DFT results

a single Fe adatom on 4H-SiC(0001), with one H on each top Si atom (including any reaction with the surface) was studied in GGA-PBEsol (remark: the same calculation in r2SCAN+rVV10 missed its lab check; it reacts with the surface, and a lower structure may well be missing), where its energy gain on adsorption of an isolated atom, E(slab) + E(free atom) − E(adatom/slab) equals 2.99 eV. one bismuth atom adsorbed on the bare (0001) face of β-phase Si₃N₄ (unreacted with the surface) was studied in r2SCAN+rVV10 (remark: this method missed its lab check; the surface is metastable, as it has a lower form), where its energy gain on adsorption of an isolated atom, E(slab) + E(free atom) − E(adatom/slab) equals 2.83 eV. one Rh adatom on the clean monoclinic WO₃(001) surface (unreacted with the surface) was studied in HSE06+D3(BJ)//r2SCAN+rVV10 (remark: the same calculation in r2SCAN+rVV10 missed its lab check), where its energy gain on adsorption of an isolated atom, E(slab) + E(free atom) − E(adatom/slab) equals 2.76 eV. Sb/hydroxylated α-Al₂O₃(0001) (single adatom, 15.3 bridging OH per nm²) (unreacted with the surface) was studied in HSE06+D3(BJ)//r2SCAN+rVV10 (remark: the same calculation in r2SCAN+rVV10 missed its lab check), where its energy gain on adsorption of an isolated atom, E(slab) + E(free atom) − E(adatom/slab) equals 0.61 eV. Within GGA-PBEsol, an isolated Ti adatom on H-covered Si(111) (H bound 1:1 to the top-layer Si atoms) (including any reaction with the surface) (remark: the same calculation in r2SCAN+rVV10 missed its lab check; it reacts with the surface, and a lower structure may well be missing) is found to have an energy gain on adsorption of an isolated atom, E(slab) + E(free atom) − E(adatom/slab) of 4.08 eV. Within GGA-PBEsol, a single Pd adatom on θ-TaN(0001), with a full layer of NH in the places of the next N (unreacted with the surface) (remark: the same calculation in r2SCAN+rVV10 missed its lab check; an idealized termination) is found to have an energy gain on adsorption of an isolated atom, E(slab) + E(free atom) − E(adatom/slab) of 1.31 eV. an isolated W adatom on Mo(110) with a 0.5 ML (2×1) overlayer of O occupying threefold hollow sites (including any reaction with the surface) was studied in r2SCAN+rVV10 (remark: this method missed its lab check; it reacts with the surface, and a lower structure may well be missing), where its energy gain on adsorption of an isolated atom, E(slab) + E(free atom) − E(adatom/slab) equals 5.80 eV. a single In adatom on bare GaAs(110) (unreacted with the surface) was studied in GGA-PBEsol (remark: the same calculation in r2SCAN+rVV10 missed its lab check), where its energy gain on adsorption of an isolated atom, E(slab) + E(free atom) − E(adatom/slab) equals 2.08 eV.